| crystal | system | functional | remark | ⁹¹Zr nuclear quadrupole coupling constant (NQCC) [MHz] |
|---|---|---|---|---|
| monoclinic ZrO2 | (Ge_Zr–Nb_Zr) defect complex, charge -2, spin 1/2, about C1 symmetry, nucleus: Zr with 7 O at 2.05 to 2.28 Å, 3.42 Å from the atom with the most spin | DD-PBE0 on HSE06 geometries | not checked against measurements | -22.8 |